DFT results

DFT-r2SCAN predicts that Cd substituting for In in InAlSb2 [R3m] (1 in 7) (remark: doubtful: it includes the strain energy of another functional's geometry) has a substitution energy of 0.62 eV. DFT-PBEsol predicts that cubic Ba3SrF8 [Pm-3m, no. 221] has an orientationally averaged effective hole mass (harmonic average) of 3.145 mₑ, a VRH shear modulus G of 27.67 GPa, a Young's modulus (Voigt–Reuss–Hill average) of 72.70 GPa, an ω_max(Γ) of the simulation cell of 330.3 1/cm, a BaF2–SrF2 mixing energy (Fm-3m endmembers as reference) of 9.416 meV atom⁻¹ and a Poisson's ratio (Voigt–Reuss–Hill average) of 0.314.